DFT results

O on As's site next to a vacancy of Ga in zinc-blende GaAs (F-43m) (charge 0, spin 1, about Cs symmetry, nucleus: As with 3 Ga at 2.44 to 2.47 Å, 3.61 Å from the atom with the most spin) was studied in PBEsol on HSE06 geometries, where its arsenic-75 quadrupolar coupling constant CQ equals 36.9 MHz and its Voronoi spin population of the atom equals 0.217 electrons.